First-principles data

When ordered Sn0.25Si0.25Ge0.5 (P3m1, No. 156) is calculated with PBE, the unit-cell edge length a is 4.158 angstrom, the c lattice constant is 6.896 angstrom, the density ρ is 4.696 g/cm^3, the average nearest-neighbour interatomic distance is 2.532 angstrom, the shortest Si–X distance (X in the first shell) is 2.514 angstrom and the maximum distance from Si to its first-shell neighbors is 2.633 angstrom. When Ge3Si3N8 (R3) (-0.8% biaxial strain in the (0001) plane) is calculated with HSE06@PBE, the computed band gap E_g is 4.83 eV.